DFT results

| Formula | System | Method | Result |
|---|---|---|---|
| gallium(III) antimonide | Sr substituting for Ga | r2SCAN+rVV10 | Bader charge of the Sr atom (defect charge +1) 1.37 e; Bader charge of the Sr atom (defect charge 0) 1.37 e; Bader charge of the Sr atom (defect charge -1) 1.29 e |
| SrF₂ (111) | top Sr atom (originally bonded to 7 F) carrying 1 Br (the surface has 1 F fewer), surface area of 1.29 nm² per cell | r2SCAN+rVV10 | Bader charge of the Sr atom 1.70 e; outward displacement of the Sr atom 0.01 Å; length of the Sr atom's shortest bond to the surface 2.45 Å; number of the Sr atom's remaining bonds to the surface 6 |